Formula  Case  Theory  Remark  Quadrupole coupling C_Q of ¹⁷O [MHz]  Field-gradient asymmetry η
low-density amorphous InGaZnO₄ (5.53 g/cm³)  O atom (bonded to 2 In and 1 Zn; 3.57 Å from the defect) at an O vacancy holding two H (charge +2; as one H on metal and a hydroxyl; the missing O was bonded to 1 In and 2 Ga; nearest metals Ga at 1.7 Å, In at 2.2 Å, Ga at 2.5 Å, Zn at 3.0 Å and Ga at 3.5 Å)  DFT-r2SCAN  such values missed their lab check; a learned potential made the glass  5.89  0.31